r2SCAN meta-GGA gives phosphorus in an interstitial position in rhodium monosilicide (space group Pnma, No. 62) (other low-energy position, P in place of a host Si pushed off-site, P neighbors Rh ×6 and Si ×2, P offset 0.07 Å from the nearest regular Si lattice site) a P Bader charge of -0.09 e and a Bader atomic volume of phosphorus of 13.1 Å³.
r2SCAN meta-GGA gives amorphous Hf41Si11N48 with one added P atom (starting positions at the largest voids, after relaxation, mean over sites) (remark: a learned potential made the glass) an atoms-in-molecules (AIM) charge on P at the saddle of the easiest diffusion jump of -1.50 e, a VB(P) at the TS of the lowest-Ea hop of 26.3 Å³, a magnetic moment of P at the saddle point of the lowest-barrier hop of 0 μB and a NN distance of P (saddle point, lowest-barrier hop) of 2.30 Å.
r2SCAN meta-GGA predicts that an indium-on-phosphorus antisite in indium monophosphide (charge +4, atom: P with 5 In at 2.56 to 2.88 Å, 2.9 Å from the defect) has a ground-state partial charge on phosphorus from Bader analysis of -0.87 e and a P Bader charge variation ΔQ with respect to the perfect lattice of -0.05 e.